intermetallic VMn2 (No. 139)
functional: DFT (r2SCAN)
ΔEf: -0.16 eV atom⁻¹

indium hafnium tantalum oxide InHfTaO6 (No. 2)
functional: r²SCANh
average volume per atom: 11.5 A^3/atom